La2TiO5 (Pnma)
functional: r²SCAN
highest polar longitudinal optical phonon frequency: 849 cm-1

Cs3Lu2Cl9 (R-3c)
functional: r2SCAN and r2SCAN+rVV10
highest polar longitudinal optical phonon frequency: 298 cm-1

scheelite lanthanum niobate
functional: r²SCAN
highest polar longitudinal optical phonon frequency: 822 cm-1

CoTiTeO6 (P-31c)
functional: r2SCAN+U and HSE06
highest polar longitudinal optical phonon frequency: 753 cm-1